| compound | system | theory | remark | result |
|---|---|---|---|---|
| am-InGaZnO₄ | In atom (bonded to 6 O; 3.96 Å from the defect) at an O vacancy (charge 0; the missing O was bonded to 2 Ga and 1 Zn; nearest metals Ga at 1.6 Å, Ga at 1.6 Å, Zn at 2.0 Å, Zn at 3.8 Å and In at 3.8 Å) | r²SCAN | such values missed their lab check, which had only other elements; a learned potential made the glass | quadrupole coupling constant C_Q of ¹¹⁵In -261 MHz; quadrupole asymmetry parameter η 0.85 |
| non-crystalline SiO₂ with 4.1 surface OH groups per square nanometer | reaction [C2H3O2]* + MoCl5 → Cl* + [C2H3O2]MoCl4 at a full inhibitor layer of acetic acid (bound by AcOH + OH* → C2H3O2* + H2O; 3.4 per nm²), less one molecule per cell,, 1.45 nm² of surface per supercell | r2SCAN+rVV10 | an unconfirmed saddle; one patch of a glass that a learned potential made; the slab has a lower form | transition-state Mo–O distance (reacting atoms) 2.36 Å; transition-state Cl–Si distance (reacting atoms) 2.44 Å; transition-state Mo–Cl distance (reacting atoms) 2.57 Å; transition-state O–Si distance (reacting atoms) 1.88 Å |